Calculated properties

Within HSE06, the (11-20) surface of NaBiS2 (R-3m) (8.0 Å film) is found to have an IP of 5.22 eV.

CdZn4Se5 (R3m) was studied in PET-OMAD-S (machine-learned potential), where its formation enthalpy equals -0.64 eV per atom.

Be2Cu (Fd-3m) was studied in PBE, where its density of electronic states g(E) within roughly 0.4 eV on either side of the Fermi level equals 0.165 states/eV per atom.

Within r²SCAN, the (110) surface of TaP (I41md) (4.7 Å film) is found to have a vacuum work function of 4.62 eV.